* tetragonal MgY₅Sc₄ (110) surface (#123), t_film = 7.3 Å: DFT-HSE06 (remark: doubtful: it includes the strain energy of another functional's geometry) surface energy 1.1 J m⁻²